DFT results

* amorphous In-Ga-Zn-O (In:Ga:Zn = 3:1:1), 14 Ga atoms, defect-free, quenched sample 4: HSE06 on r2SCAN geometries (remark: such values missed their lab check; a learned potential made the glass) mean abs(C_Q) of Ga-71 over all sites 20.7 MHz, ⁷¹Ga QCC C_Q (mean magnitude over the 12 atoms with oxygen coordination number 4) 22.0 MHz
* amorphous In-Ga-Zn-O (In:Ga:Zn = 2:2:1), 28 Ga atoms, defect-free, quenched sample 6: LAK on r2SCAN geometries (remark: such values missed their lab check; a learned potential made the glass) mean abs(C_Q) of Ga-71 over all sites 16.3 MHz, ⁷¹Ga QCC C_Q (mean magnitude over the 19 atoms with oxygen coordination number 4) 16.5 MHz, ⁷¹Ga QCC C_Q (mean magnitude over the 9 atoms with oxygen coordination number 5) 15.7 MHz
* amorphous In-Ga-Zn-O (In:Ga:Zn = 2:1:1), 18 Ga atoms, defect-free, quenched sample 4: r²SCAN (remark: such values missed their lab check; a learned potential made the glass) mean abs(C_Q) of Ga-71 over all sites 13.9 MHz, ⁷¹Ga QCC C_Q (mean magnitude over the 11 atoms with oxygen coordination number 4) 14.5 MHz, ⁷¹Ga QCC C_Q (mean magnitude over the 6 atoms with oxygen coordination number 5) 12.6 MHz
* InGaZnO$_{4}$ in a low-density amorphous state at 4.75 g/cm³, 24 Ga atoms, defect-free, quenched sample 8: LAK on r2SCAN geometries (remark: such values missed their lab check; a learned potential made the glass) mean abs(C_Q) of Ga-71 over all sites 17.6 MHz, ⁷¹Ga QCC C_Q (mean magnitude over the 23 atoms with oxygen coordination number 4) 17.3 MHz